DFT results

- Nb4N5 (I4/m): r²SCAN mean phonon frequency (Nb) 193 cm-1, mean phonon frequency (N) 518 cm-1
- LaBiIn2Te4 (lanthanum bismuth indium telluride) (P2/m): r²SCAN+rVV10 mean phonon frequency (La) 97 cm-1, mean phonon frequency (Bi) 53 cm-1, mean phonon frequency (In) 59 cm-1, mean phonon frequency (Te) 81 cm-1